DFT results

Calculations on cubic CaCdCr4Te8 in F-43m, No. 216 with r2SCAN fit to orders, mean field yield a mean-field Curie temperature from energy mapping of 426 K. With r²SCAN, we obtain for monoclinic NiO(OH) in C2/c, No. 15 a magnetic moment of 0.0 μB/atom.